With DFT (PBEsol), we obtain for the (010) surface of Sc6Zn5Si in Cmmm (14.0 Å film) a surface energy σ of 1.49 J m⁻².